anti-rutile dititanium nitride, W_Ti, 1 in 16 / r²SCAN+SOC / ΔE_sub 1.68 eV
Y6As2PS3 [P-1], Se_S (site 2 of 2), 1 in 9 / DFT-HSE06 / ΔE_sub 0.40 eV
Co2Mn3(001) surface [C2/c], 5.8 Å film / PBEsol+SOC (remark: doubtful) / magnetic moment 1.39 μ_B/atom
FeB4O7 [Cmcm], Al substituting for B (site 2 of 2), 1 in 16 / DFT-PBEsol / electronic density of states near the Fermi level (within about 0.4 eV) 0.258 states/eV per atom / spin polarisation near the Fermi level -100 % / M_tot per cell 16 Bohr magnetons / highest spin magnetic moment among all atomic sites 3.428 Bohr magnetons
Mo7W5 [P2/m], neutral V_W (site 3 of 4), 24-atom cell / DFT-PBEsol / electronic density of states near the Fermi level (within about 0.4 eV) 0.573 states/eV per atom
Ga2NP(010) surface [Cm], 7.0 Å film / DFT-r2SCAN / valence band maximum below the vacuum level 5.18 eV
LaPd2Zn2 [Fmmm] / MACE-MPA-0 (machine-learned potential) / elastic constant C44 22.71 GPa / Poisson's ratio (Hill) 0.388 / speed of sound (longitudinal, polycrystalline) 3.549 km/s / speed of sound (shear waves, polycrystal) 1.516 km/s / Debye temperature from elastic constants 188.3 K
digallium tetraiodide [C2/m], Zn_Ga, 1 in 8 / rVV10 / ΔE_sub 0.54 eV